Task: estimate the r²SCAN result for ordered Cs₀.₅Rb₀.₅AuO₂ (Amm2).
Answer: mean bond length at the Cs site for 6-fold coordination 3.037 Å